DFT results

## HfO2/SiO2 on Si0.75Ge0.25(001) strained to Si, Si atom (bonded to 2 O at 1.64 to 1.66 Å, 1 Si at 2.31 Å and 1 Ge at 2.33 Å; bonded to the added O; 0.7 Å into the Si0.75Ge0.25 from the Si0.75Ge0.25/SiO2 interface at the channel's upper face) at a Si dangling bond (backed by one Ge, one O and one Si) with added OH (charge 0; 0.2 Å into the amorphous SiO2 from the Si0.75Ge0.25/SiO2 interface at the channel's upper face) in a stack
PBEsol ΔSCF on HSE06 geometries results
remark: atoms' shifts narrowly missed their lab check; one small model of the interface; the alloy is an ordered stand-in; the frozen core made Si's shifts 12% too large in test molecules
Si 2p core-level shift (CLS) from the mean binding energy inside the Si0.75Ge0.25 in the absence of the defect: 1.30 eV
silicon 2p chemical shift excluding final-state screening, referred to the average photoemission line inside the Si0.75Ge0.25 without the defect: 0.59 eV
final-state shift ΔE_fin(Si 2p) relative to the defect-free Si0.75Ge0.25 interior mean: 0.71 eV

## dissociation of adsorbed CH3CH2CH2CH2 into CH3CH2CH2CH* and H* on Al-terminated Ni2Al3(10-11)
optB88-vdW//rev-vdW-DF2 results
remark: not checked against measurements
reaction energy at infinite separation of the adsorbed species: -0.06 eV

## gaseous Y(NCO)3, name: tris(isocyanato)yttrium
ωB97X-D3(BJ) results
yttrium–nitrogen distance (centre to ligand): 2.147 Å
θ(N–Y–N): 120 deg

## Gd-doped antipolar orthorhombic Pbca HfO2 with 6.25% Gd on the cation sites and 1.56% charge-compensating O vacancies on the O sites, -2% biaxial strain relative to the polar phase's (001) plane, lowest-energy orientation for this phase, one Hf30Gd2O63 SQS cell
HSE06 on r2SCAN+rVV10 geometries results
remark: not checked against measurements
relative energy (polar Pca2_1 film = 0): -47.9 meV per formula unit

## InP (indium phosphide), indium self-interstitial, lowest-energy configuration for each charge state
DFT-r2SCAN results
one third of the trace of the isotropic elastic dipole tensor, Tr(P)/3, in the +1 charge state with the Fermi energy at the valence-band edge (positive if the defect expands the lattice): 13.7 eV

## bare θ-TaN(0001), ending in Ta, O atom (in C6MoO6; bonded to C, and to 2 Ta of the surface; one of 2 alike) of reacted Mo(CO)6 (split into C5MoO5 (on Ta) and CO (on Ta)), coverage = 1.12/nm2
r2SCAN ΔSCF on r2SCAN+rVV10 geometries results
remark: its lab check passed, but had no case like this; the surface is metastable, as it has a lower form; other products may be lower
O 1s BE (vs. E_F, one-point calibration to experiment): 531.75 eV

## single Ge adatom on monolayer WS2
HSE06+D3(BJ)//r2SCAN+rVV10 results
remark: not checked against measurements
adsorption energy relative to the free atom (negative = bound): -1.278 eV

## IrAl (space group Pm-3m), silver substitutional on iridium
PBEsol on r2SCAN geometries results
remark: not checked against measurements
heat of solution of silver (references: bulk Ag and bulk Ir): 2.06 eV

## SiO2(101) (α-cristobalite, 4.9 single silanols/nm²), band of the rock of CH2 bonded to C and Si (mixed with the antisymmetric Si-O stretch of O bonded to C and Si; one mode per cell) at the reacting site after the step O-H* + Si(nPr)(OMe)3 → O-Si(nPr)(OMe)2* + MeOH, in-plane cell area of 1.6 nm²
rev-vdW-DF2 results
remark: such values missed their lab check in r2SCAN+rVV10; the product may have lower forms; less sure, as it couples to atoms that were held
band position (harmonic approximation): 692 cm-1

## monoclinic zirconia (space group P21/c), nickel substitutional on zirconium, charge -1, spin 1/2, about C1 symmetry, nucleus: O with 2 Zr at 2.01 to 2.09 Å and 1 Ni at 2.18 Å, 2.18 Å from the atom with the most spin
DFT-HSE06 results
¹⁷O isotropic hyperfine coupling constant: -51.6 MHz
A_dip(¹⁷O) (A∥ = A_iso + 2A_dip): -11.1 MHz
nuclear quadrupole coupling constant of ¹⁷O: -2.15 MHz
electric field gradient asymmetry parameter: 0.23
net unpaired spin inside the atomic Voronoi polyhedron: 0.064 electrons
spin-up minus spin-down s occupation in the atom's PAW sphere: 0.006 electrons

## first intermediate in the aqueous cleavage of the Si-O bond of Si(OH)3-OH by H3PO4, 2 further explicit waters, etchant at 1 mol/L, associative path; at this point: adduct
ωB97M-V/SMD//B3LYP-D4 results
WBI(Si–O_leaving): 0.65
IAO partial charge of the central Si: 1.89 e
net atomic charge of the leaving O from IAO population analysis: -0.87 e

## a shorted capacitor of polar (Pca21) HfO2 (001) between Mo(110) electrodes, 8 cation planes thick, bcc Mo strained to fit the film, abrupt single-domain model, polarization counted from cubic fluorite, with 1 O added for each outermost cation at its top interface, polarized away from the top interface
r2SCAN+rVV10 results
remark: not checked against measurements
shift in the top-electrode electron injection barrier, referenced to the stoichiometric interface: 0.39 eV

## substitutional Bi on the Mo site in freestanding 2H-MoTe2 monolayer
dielectric-dependent range-separated hybrid r2SCAN results
remark: such values missed their lab check
(0/+1) charge transition level above the VBM: 0.40 eV
(0/+1) charge transition level below the CBM: 1.51 eV
charge-state transition energy E(+1/0) on the absolute vacuum scale: -5.00 eV
(−1/0) charge transition level above the VBM: 1.06 eV
(−1/0) charge transition level below the CBM: 0.85 eV
charge-state transition energy E(0/-1) on the absolute vacuum scale: -4.34 eV

## fluorine-terminated m-ZrO2(-111) with a F surface density of 18.0 nm⁻², reaction Zr(C2H5)2* + F* + C2H6(g) → Zr(C2H5)3* + HF(g) at a top Zr atom (originally bonded to 6 F; already out on the surface, 6.4 Å from its lattice site), reconstructed surface, 1.33 nm² cell
r2SCAN+rVV10 results
remark: not checked against measurements; the last uptake includes an O atom's return to its site; the surface has many rebuilt forms, and lower ones may exist; the surface is metastable, as it has a lower form
reaction energy ΔE for taking up the ligand: 2.61 eV

## amorphous InGaZnO4 of low density (5.24 g/cm³), In atom (bonded to 5 O; 3.14 Å from the defect) at an O vacancy with one H 2.1 Å away (charge -1; as H on metal; the missing O was bonded to 2 Ga and 1 Zn; the metals nearest to the vacant site are Ga at 1.4 Å, Ga at 1.4 Å, Zn at 1.9 Å, Ga at 3.8 Å and In at 3.8 Å)
LAK on r2SCAN geometries results
remark: such values missed their lab check, which had only other elements; a learned potential made the glass; metals trap two of the electrons, and in HSE06 such forms are almost never as stable as charge +1
QCC C_Q for In-115: 167 MHz

## Si4O5N2/Si(001), Si dangling bond (backed by three Si, a centre of the Pb family) near the interface, 0.9 Å into the Si from interface 1, total charge +1, reaction: Si-H → bare Si + H on a nearby anion
DFT-HSE06 results
remark: one path at one site in one model; this method missed its lab check
E_fin relative to the neutral passivated site and a separate hole at the Si VBM: 1.25 eV

## a Si dangling bond (backed by two C and one N) with added NH2 near the interface of nitrided SiO2 on 4H-SiC(11-20), 0.7 Å into the 4H-SiC from interface 2
DFT-HSE06 results
remark: one site in one model; the site was built around H, so may be tight; a lower structure may be missing; its depth differs with its charge; not checked against measurements
E_B vs. free NH2 radical, positive if bound, constant charge 0: 4.22 eV
binding energy (positive if bound) relative to a free NH2 radical (Fermi level at the VBM of 4H-SiC): 2.81 eV
binding energy (positive if bound) relative to a free NH2 radical (Fermi level at mid-gap of 4H-SiC): 4.22 eV
binding energy (positive if bound) relative to a free NH2 radical (Fermi level at the CBM of 4H-SiC): 3.85 eV

## OH-terminated m-HfO2(-111) (terminal OH: 2.3 nm⁻², bridging OH: 2.3 nm⁻²), S atom (bonded to O and Hf of the surface) of adsorbed atomic S, coverage = 0.76/nm2
HSE06 ΔSCF on r2SCAN+rVV10 geometries results
remark: its lab check passed, but had no case like this; a bond of the surface opens
E_B(S 2p3/2) (adsorbate-free surface E_vac = 0, calibrated to one experimental line): 167.59 eV

## A-lanthanum oxide, aluminum substitutional on lanthanum next to a fluorine substitutional on oxygen, charge 0, spin 1/2, on the O site with 6 La at a mean 2.73 Å, about C1 symmetry, nucleus: La with 7 O at 2.33 to 2.74 Å, 6.68 Å from the atom with the most spin
DD-PBE0 on HSE06 geometries results
remark: the cell is far too small for this state
net unpaired spin inside the atomic Voronoi polyhedron: 0.005 electrons

## clean GaN(10-10) surface, ordered monolayer of the phosphonic acid C2H7O3P (R-PO(OH)2 → RPO3H* + H*, R = ethyl, H* on a surface anion), areal density 3.04 nm⁻², 1-molecule supercell
r2SCAN+rVV10 on rev-vdW-DF2 geometries results
remark: this kind of calculation missed its lab check; such changes were mostly too negative; protons moved, so the layer isn't quite the equation's product
ΔΦ (vacuum level shift, no band bending): 0.45 eV

## am-Ga2O3, Ga atom (neighbours O at 1.81, 1.84, 1.84 and 1.88 Å; nearest metal Ga at 3.10 Å; 4.6 Å from the defect) at an O vacancy holding one H (charge 0; as H on metal; the missing O was bonded to 3 Ga; nearest metals Ga at 1.7 Å, Ga at 2.5 Å, Ga at 2.7 Å, Ga at 3.2 Å and Ga at 3.7 Å)
DFT-r2SCAN results
remark: not checked against measurements; a learned potential made the glass; this method's Ga and In couplings were 30 to 70% too small in two measured radicals; the isotropic part lacks core polarization; this form is never the stable one in HSE06
A_iso(⁶⁹Ga): 66.4 MHz
⁶⁹Ga principal hyperfine coupling (smallest in magnitude): 63.6 MHz
⁶⁹Ga hyperfine principal value (intermediate in magnitude): 64.2 MHz
⁶⁹Ga hyperfine coupling A_zz (largest-magnitude principal value): 71.3 MHz

## clean NiAl(110) surface, ordered monolayer of the carboxylic acid C13H26O2 (R-COOH → RCOO* + ½ H2, R = dodecyl), areal density 4.33 nm⁻², 1-molecule supercell
BEEF-vdW on rev-vdW-DF2 geometries results
remark: not checked against measurements
energy of reaction per attached molecule starting from the unfunctionalised substrate and the gas (negative if downhill): -2.20 eV
φ (uncoated substrate): 4.93 eV

## bare Ag(111), ordered monolayer of the alkyne C10H18 (R-C≡CH → RCC* + ½ H2, R = octyl), 3.97 molecules per nm², 2 per cell
rev-vdW-DF2 results
remark: this kind of calculation missed its lab check; such changes were mostly too negative
work function shift relative to the uncoated surface: -1.37 eV

## CH3OH* → CH2OH* + H* step on Al-terminated D0₂₃-ZrAl3(110)
rev-vdW-DF2 results
remark: this method missed its lab check
activation barrier relative to the adsorbed reactant: 1.60 eV
TS energy vs. gas-phase reactant: 0.81 eV

## amorphous In-Zn oxide (In:Zn = 5:1), In atom (with a share of the trapped electrons; neighbours O at 2.21, 2.26, 2.27 and 2.44 Å; nearest metal Zn at 2.73 Å; 2.05 Å from the defect) at an O vacancy (charge 0; the missing O was bonded to 2 In and 1 Zn; nearest metals Zn at 1.7 Å, In at 2.1 Å, In at 2.5 Å, Zn at 2.7 Å and In at 3.0 Å)
LAK ΔSCF on r2SCAN geometries results
remark: not checked against measurements; a learned potential made the glass; it may ionize in a larger cell
In 3d core-level binding energy shift relative to the In average in the defect-free film: -0.45 eV

## β-silicon nitride (space group P63/m), magnesium substitutional on silicon next to silicon on the nitrogen site, q = +3, 3-fold coordinated N site, host N–Si bond lengths 1.73–1.74 Å
DFT-r2SCAN results
remark: the vacancy's electrons may be shared out unevenly
Q_Si (Bader, single atom at r = 2.1 Å from the defect centre): 2.27 e
Q_Si (Bader, single atom at r = 2.2 Å from the defect centre): 2.28 e
⟨q_Bader⟩ over 2 N atoms at 2.4 Å from the defect centre: -2.33 e
Q_N (Bader, single atom at r = 2.5 Å from the defect centre): -2.33 e
Q_N (Bader, single atom at r = 2.6 Å from the defect centre): -2.32 e
Q_Si (Bader, single atom at r = 2.6 Å from the defect centre): 3.04 e

## adsorbate-free W(100), one impact of a neutral 25 eV He atom, projectile launched perpendicular to the surface, aimed to miss one top-layer tungsten atom by 1.18 Å and another by 1.79 Å, 0 K target, depths taken from the highest host atom, negative above it
r2SCAN molecular dynamics results
remark: one trajectory, not a mean
increase in potential energy at t = 212.7 fs: 9.19 eV
increase in potential energy at t = 255.4 fs: 7.15 eV
increase in potential energy at t = 339.4 fs: 7.80 eV

## gas-phase dissociative electron attachment e⁻ + Zr(tBu)(OMe)3 → Zr(tBu)(OMe)2⁻ + OCH3
ωB97M-V//ωB97X-D3(BJ) results
remark: not checked against measurements
0 K thermochemical limit for the reaction: 4.80 eV

## Ru (ruthenium) (space group P63/mmc), substitutional Mn-Mn pair on Ru sites, supercell of 96 sites, antiferromagnetically aligned pair, relaxed distance 2.71 Å, unrelaxed 2.71 Å, 4 shared host neighbours
DFT-r2SCAN results
remark: not checked against measurements; the functionals find different magnetic states; this functional magnetizes the host in some of these cells, perhaps spuriously
E(parallel) − E(this state): 0.098 eV

## GaAs (gallium arsenide), nitrogen substitutional on arsenic next to a tellurium substitutional on arsenic, charge +1, Cs symmetry, local vibrational mode: the 2nd highest of 3
HSE06 at r2SCAN's lattice results
harmonic mode frequency ω (64-site supercell, Brillouin zone sampled at one point): 455 cm-1

## indium gallium oxide (amorphous, 1 In per 1 Ga), O atom (bonded to 2 In and 1 Ga; to 3 In and 1 Ga without the defect; 2.88 Å from the defect) at an O vacancy holding one H (charge -1; as H on metal; the missing O was bonded to 1 In and 2 Ga; nearest metals Ga at 1.7 Å, In at 2.0 Å, Ga at 3.0 Å, Ga at 3.5 Å and Ga at 3.5 Å)
DFT-r2SCAN results
remark: not checked against measurements; a learned potential made the glass; it may ionize in a larger cell; metals trap two of the electrons, and in HSE06 such forms are almost never as stable as charge +1; includes a lasting rearrangement of the glass; without the cell's charged background, about 0.2 eV higher per unit of positive charge; with the core hole its sign may differ
O 1s XPS binding energy shift (initial-state approximation) referenced to the mean of all O sites in the defect-free film: -0.12 eV
initial-state oxygen 1s core-electron binding energy minus that of the same atom without the defect: -0.49 eV

## adsorbate-free Al(111) surface, ordered monolayer of the alkyne C20H38 (R-C≡CH → RCC* + ½ H2, R = octadecyl), areal density 3.63 nm⁻², 1-molecule supercell
rev-vdW-DF2 results
remark: this kind of calculation missed its lab check; such tilts were far too large
chain tilt angle from the surface normal: 49 deg